{"compound": "ordered Zr0.25Ti0.75Si2", "space_group": "Amm2", "system": "neutral V_Si (next to 6 Si, 4 Ti and 2 Zr), 36-atom supercell, referenced to the pure elements", "method": "DFT-PBE", "defect formation enthalpy ΔHf [eV]": 1.01}
{"compound": "antimony selenide", "space_group": "Pnma", "system": "neutral V_Se (3-fold site), in the selenium-rich limit, using a cell of 40 atoms", "method": "PBE+D3", "remark": "doubtful: it includes the strain energy of another functional's geometry", "defect formation enthalpy ΔHf [eV]": 1.46}
{"compound": "Cd3ZnS3Se", "space_group": "P3m1", "system": "neutral S vacancy (site 2 of 3), 32-atom cell, from the pure elements", "method": "DFT-PBE", "defect formation enthalpy ΔHf [eV]": 2.58}
{"compound": "CuZrSiAs", "space_group": "P4/nmm", "system": "neutral V_Cu, 32-atom supercell, referenced to the pure elements", "method": "optB86b-vdW", "remark": "doubtful: it includes the strain energy of another functional's geometry", "defect formation enthalpy ΔHf [eV]": 0.12}
{"compound": "M'-YTaO4", "space_group": "P2/c", "system": "neutral Ta-on-Y antisite, 24-atom cell, from the pure elements", "method": "SevenNet-l3i5 (machine-learned potential)", "defect formation enthalpy ΔHf [eV]": 5.40}
{"compound": "InGa2P2As", "space_group": "Cm", "system": "neutral V_Ga, 30-atom supercell, referenced to the pure elements", "method": "PET-OMat-S (machine-learned potential)", "defect formation enthalpy ΔHf [eV]": 3.63}
{"compound": "Si5C", "space_group": "Imm2", "system": "neutral C interstitial, 30-atom cell, Si-rich", "method": "DFT (LDA)", "remark": "doubtful: it includes the strain energy of another functional's geometry", "defect formation enthalpy ΔHf [eV]": 1.18}
{"compound": "WSSe", "system": "neutral V_W in a sheet, 36-atom supercell, referenced to the pure elements", "method": "DFT-PBEsol", "defect formation enthalpy ΔHf [eV]": 6.21}
{"compound": "NbHf3N4", "space_group": "Pm-3m", "system": "neutral V_N (next to 4 Hf and 2 Nb), 32-atom supercell, referenced to the pure elements", "method": "PET-MAD-S 1.6 (machine-learned potential)", "defect formation enthalpy ΔHf [eV]": 2.29}
{"compound": "ordered FeSi0.75Ge0.25", "space_group": "R3", "system": "neutral Si_Fe (next to 6 Fe, 1 Ge and 6 Si), 32-atom supercell, referenced to the pure elements", "method": "DFT (LDA)", "remark": "doubtful: it includes the strain energy of another functional's geometry", "defect formation enthalpy ΔHf [eV]": 1.77}
{"compound": "NaLiS2", "space_group": "P3m1", "system": "neutral Li vacancy (site 2 of 4), 48-atom cell, from the pure elements", "method": "DFT-PBE", "defect formation enthalpy ΔHf [eV]": 2.22}
{"compound": "Sn4S5Se3", "space_group": "R3m", "system": "neutral Se-on-S antisite (site 1 of 3), 24-atom cell, from the pure elements", "method": "DFT (r2SCAN)", "defect formation enthalpy ΔHf [eV]": 0.14}
{"compound": "ordered HfS1.5Se0.5", "space_group": "P3m1", "system": "neutral S_Se, 24-atom supercell, referenced to the pure elements", "method": "r²SCAN+rVV10", "remark": "doubtful: it includes the strain energy of another functional's geometry", "defect formation enthalpy ΔHf [eV]": -0.49}
{"compound": "ordered CdSe0.75S0.25", "space_group": "Pm-3m", "system": "neutral V_Se, 32-atom supercell, referenced to the pure elements", "method": "DFT-PBE", "defect formation enthalpy ΔHf [eV]": 1.42}
{"compound": "InGaAsBi", "space_group": "Pmm2", "system": "neutral V_Bi, 32-atom supercell at +2.4% (100) epitaxial strain ({100} in tetragonal indexing), pure-element chemical potentials", "method": "RPBE", "remark": "doubtful: it includes the strain energy of another functional's geometry", "defect formation enthalpy ΔHf [eV]": 0.93}
{"compound": "ordered Sc0.5Al0.5N", "space_group": "P-6m2", "system": "neutral V_Sc, 48-atom supercell, referenced to the pure elements", "method": "DFT (LDA)", "defect formation enthalpy ΔHf [eV]": 9.80}
{"compound": "YLaH6O6", "space_group": "P-6", "system": "neutral O_i, 28-atom supercell, referenced to the pure elements", "method": "rVV10", "remark": "doubtful: it includes the strain energy of another functional's geometry", "defect formation enthalpy ΔHf [eV]": 0.42}
{"compound": "SnAuNa2", "space_group": "F-43m", "system": "neutral O_i, 32-atom supercell, referenced to the pure elements", "method": "SevenNet-0 (machine-learned potential)", "defect formation enthalpy ΔHf [eV]": -1.68}
{"compound": "In3Ga2As5", "space_group": "Cm", "system": "neutral Li interstitial, 30-atom cell, from the pure elements", "method": "DFT (r2SCAN)", "remark": "doubtful", "defect formation enthalpy ΔHf [eV]": 0.01}
{"compound": "ZnLi6O4", "space_group": "P4_2/nmc", "system": "neutral V_O, 44-atom supercell, referenced to the pure elements", "method": "DFT-PBE", "defect formation enthalpy ΔHf [eV]": 5.25}
{"compound": "spinel magnesium gallate", "space_group": "Fd-3m", "system": "neutral Mg_Ga, 28-atom supercell, referenced to the pure elements", "method": "SevenNet-l3i5+D3(BJ) (machine-learned potential)", "defect formation enthalpy ΔHf [eV]": -0.06}
{"compound": "alpha-copper indium diselenide", "system": "neutral V_Cu, 32-atom supercell, referenced to the pure elements", "method": "DFT-PBEsol", "defect formation enthalpy ΔHf [eV]": 0.44}
{"compound": "RbLuS2", "space_group": "R-3m", "system": "neutral S interstitial, 28-atom cell, from the pure elements", "method": "DFT-PBEsol", "remark": "doubtful: it includes the strain energy of another functional's geometry", "defect formation enthalpy ΔHf [eV]": 1.17}
{"compound": "In3Ga2P2As3", "space_group": "R3m", "system": "neutral P-on-Ga antisite (next to 4 As), 30-atom cell, from the pure elements", "method": "DFT (r2SCAN)", "defect formation enthalpy ΔHf [eV]": 2.65}